First-principles data

compound  system  functional  remark  result
EtOH adsorbed on α-cristobalite SiO2(101) with 2.4 OSiMe3 and 2.4 OH per nm²  coverage 0.61 × 10¹⁴ cm⁻², molecular state  CCSD(T)-corrected RPA+rSE//r2SCAN+rVV10  not checked against measurements; one of several forms of this termination  electronic adsorption energy ΔE_ads, exothermic negative -0.73 eV
dicobalt hexacarbonyl tert-butylacetylene adsorbed on fluorinated monoclinic HfO2(-111), with 18.3 F per nm²  coverage 0.76 × 10¹⁴ cm⁻², molecular state  HSE06-D3//r2SCAN+rVV10  not checked against measurements; the surface is metastable, as it has a lower form; a bond of the surface opens  electronic adsorption energy ΔE_ads, exothermic negative -1.04 eV
MeNH2 adsorbed on bare α-Al2O3(0001)  coverage 0.73 × 10¹⁴ cm⁻², molecular state  ωB97M-V//r2SCAN+rVV10  -  electronic adsorption energy ΔE_ads, exothermic negative -2.02 eV
CH3C(CH3)C(CH3)CH3 adsorbed on Ru(10-11)  -  optB88-vdW//rev-vdW-DF2  the same calculation in rev-vdW-DF2 missed its lab check  adsorbate binding energy (negative = attractive) -1.47 eV; formation energy ΔEf with respect to gaseous CH4 and H2 2.99 eV
MoOCl4 adsorbed on Si(100)-(2×1), with one OH and one H on each dimer, and every OH on the same side of the row  coverage 0.85 per nm², intact  rev-vdW-DF2//r2SCAN+rVV10  not checked against measurements; the gap nearly closes, so it's sensitive to the cell and method; at best metastable, as a reacted form is lower in r2SCAN+rVV10  electronic adsorption energy ΔE_ads, exothermic negative -1.20 eV